orthorhombic Pca2_1 Hf$_{0.5}$Zr$_{0.5}$O$_{2}$ with Gd and Ce on 6.25% and 3.12% of the cation sites and compensating V_O on 1.56% of the O sites, σ = 0, Zr$_{15}$Hf$_{14}$Gd$_{2}$CeO$_{63}$ SQS (one configuration), homogeneous P reversal through P4_2/nmc / LDA (remark: not checked against measurements) / switching barrier: 38.7 meV per formula unit / energy of the reversed state relative to the start, with the dopants left in place: 27.6 meV per formula unit / spontaneous polarization (half the charge switched along c): 47.8 μC/cm²
ZrCp(NMe2)3 adsorbed on Si(111), with one H on each top Si atom, undissociated, 0.87 molecules/nm² / rev-vdW-DF2//r2SCAN+rVV10 (remark: not checked against measurements) / adsorption energy (negative if bound): -0.58 eV
HBr on clean GaAs(110), undissociated, 0.74 molecules/nm² / r2SCAN+rVV10 (remark: at best metastable, as a reacted form is lower in r2SCAN+rVV10) / shortest bond from adsorbate Br to surface Ga: 2.93 Å / largest change in Br-H bond length on adsorption: 0.011 Å
a-Al$_{2}$O$_{3}$ (7.2 OH/nm²), Mo(CO)6 adsorbed on a full inhibitor layer of benzenethiol (bound by PhSH + OH* → C6H5S* + H2O; 2.7 per nm²), surface cell area 1.11 nm² / HSE06-D3(BJ)//r2SCAN+rVV10 (remark: not checked against measurements; one patch of a glass that a learned potential made; the slab has a lower form) / molecular adsorption energy (negative if bound): -0.96 eV